When K0.5Ag0.5NbO3/LaGa0.25Sc0.75O3 grown on K0.5Ag0.5NbO3(001) is calculated with a dielectric-dependent hybrid + spin-orbit coupling, the valence band lineup (K0.5Ag0.5NbO3 measured from LaGa0.25Sc0.75O3) is 0.418 eV, the theoretical band gap of K0.5Ag0.5NbO3 is 2.731 eV and the theoretical band gap of LaGa0.25Sc0.75O3 is 6.409 eV.
When Si0.53125Ge0.34375Sn0.125/Ge grown on Ge(001) is calculated with HSE06 + spin-orbit coupling, the valence band lineup (Si0.53125Ge0.34375Sn0.125 measured from Ge) is -0.235 eV and the theoretical band gap of Ge is 0.716 eV.
We ran a dielectric-dependent hybrid + spin-orbit coupling on Sr0.5Pb0.5GeO3/LaGaO3 on LaGaO3(001) and found that its valence band lineup (Sr0.5Pb0.5GeO3 measured from LaGaO3) is 0.733 eV, its theoretical band gap of Sr0.5Pb0.5GeO3 is 1.198 eV and its theoretical band gap of LaGaO3 is 5.822 eV.
When KTaO3/PbTiO3 grown on KTaO3(001) is calculated with a dielectric-dependent hybrid + spin-orbit coupling, the valence band lineup (KTaO3 measured from PbTiO3) is -1.187 eV, the theoretical band gap of KTaO3 is 3.775 eV and the theoretical band gap of PbTiO3 is 2.368 eV.
When BaSnO3/BaZrO3 grown on BaZrO3(001) is calculated with a dielectric-dependent hybrid + spin-orbit coupling, the valence band lineup (BaSnO3 measured from BaZrO3) is -0.091 eV, the theoretical band gap of BaSnO3 is 2.642 eV and the theoretical band gap of BaZrO3 is 5.163 eV.
When KNb0.75Sb0.25O3/KTaO3 grown on SrTiO3(001) is calculated with a dielectric-dependent hybrid + spin-orbit coupling, the valence band lineup (KNb0.75Sb0.25O3 measured from KTaO3) is -0.079 eV, the theoretical band gap of KNb0.75Sb0.25O3 is 3.339 eV and the theoretical band gap of KTaO3 is 3.854 eV.
When β-AlGaO3/β-Al0.25In0.25Ga1.5O3 grown on β-Al0.5Ga1.5O3(010) is calculated with a dielectric-dependent hybrid + spin-orbit coupling (remark: this method failed a lab check: barrier for holes), the valence band lineup (β-AlGaO3 measured from β-Al0.25In0.25Ga1.5O3) is -0.029 eV.
We ran a dielectric-dependent hybrid + spin-orbit coupling on Na0.5Ag0.5TaO3/Ba0.5Pb0.5Hf0.25Ti0.75O3 grown on Ba0.5Pb0.5Hf0.25Ti0.75O3(001) and found that its valence band lineup (Na0.5Ag0.5TaO3 measured from Ba0.5Pb0.5Hf0.25Ti0.75O3) is -0.268 eV, its theoretical band gap of Na0.5Ag0.5TaO3 is 3.514 eV and its theoretical band gap of Ba0.5Pb0.5Hf0.25Ti0.75O3 is 2.767 eV.
When β-(Al0.375Ga0.625)2O3/β-Al0.5In0.25Ga1.25O3 grown on β-Ga2O3(010) is calculated with a dielectric-dependent hybrid + spin-orbit coupling (remark: this method failed a lab check: barrier for holes), the valence band lineup (β-(Al0.375Ga0.625)2O3 measured from β-Al0.5In0.25Ga1.25O3) is -0.067 eV.
We ran HSE06 + spin-orbit coupling on Hg0.3125Mg0.6875Se0.6875Te0.3125/In0.3125Al0.6875As0.3125Sb0.6875 grown on GaSb(110) and found that its valence band lineup (Hg0.3125Mg0.6875Se0.6875Te0.3125 measured from In0.3125Al0.6875As0.3125Sb0.6875) is -1.070 eV, its theoretical band gap of Hg0.3125Mg0.6875Se0.6875Te0.3125 is 1.616 eV and its theoretical band gap of In0.3125Al0.6875As0.3125Sb0.6875 is 1.346 eV.
We ran a dielectric-dependent hybrid + spin-orbit coupling on PbHfO3/BiInO3 grown on PrScO3(001) and found that its valence band lineup (PbHfO3 measured from BiInO3) is 0.056 eV, its theoretical band gap of PbHfO3 is 3.424 eV and its theoretical band gap of BiInO3 is 3.528 eV.
We ran a dielectric-dependent hybrid + spin-orbit coupling on β-Al0.75In0.25GaO3/β-(Al0.25Ga0.75)2O3 grown on β-(Al0.25Ga0.75)2O3(−201) (remark: this method failed a lab check: barrier for holes) and found that its valence band lineup (β-Al0.75In0.25GaO3 measured from β-(Al0.25Ga0.75)2O3) is 0.108 eV.
When NaTa0.5Nb0.5O3/KTaO3 grown on CaHfO3(001) is calculated with a dielectric-dependent hybrid + spin-orbit coupling, the valence band lineup (NaTa0.5Nb0.5O3 measured from KTaO3) is 0.138 eV, the theoretical band gap of NaTa0.5Nb0.5O3 is 3.557 eV and the theoretical band gap of KTaO3 is 3.776 eV.
When β-Al0.75Ga1.25O3/β-Al1.5In0.25Ga0.25O3 on β-Al0.75Ga1.25O3(010) is calculated with a dielectric-dependent hybrid + spin-orbit coupling (remark: this method failed a lab check: barrier for holes), the valence band lineup (β-Al0.75Ga1.25O3 measured from β-Al1.5In0.25Ga0.25O3) is 0.209 eV.
When SrGeO3/LaAl0.75Sc0.25O3 grown on SrGeO3(001) is calculated with a dielectric-dependent hybrid + spin-orbit coupling, the valence band lineup (SrGeO3 measured from LaAl0.75Sc0.25O3) is -0.126 eV, the theoretical band gap of SrGeO3 is 2.571 eV and the theoretical band gap of LaAl0.75Sc0.25O3 is 5.548 eV.
When AlAs0.875P0.125/Ge on Ge(110) is calculated with HSE06 + spin-orbit coupling, the valence band lineup (AlAs0.875P0.125 measured from Ge) is -1.310 eV, the theoretical band gap of AlAs0.875P0.125 is 1.987 eV and the theoretical band gap of Ge is 0.716 eV.